tetragonal Pb2ZnBr6 (space group #139) | rVV10 | mean electron mass: 0.30 electron masses
orthorhombic KLaHf2O6 (space group #25) | DFT-PBE (remark: doubtful) | mean electron mass: 0.78 electron masses
monoclinic ordered Ge0.75Si0.25O2 (space group #3), biaxially strained by -1% in the (001) plane | DFT-r2SCAN | mean electron mass: 0.30 electron masses
rhombohedral LiScF4 (space group #166) | DFT-PBE (remark: doubtful) | mean electron mass: 8.24 electron masses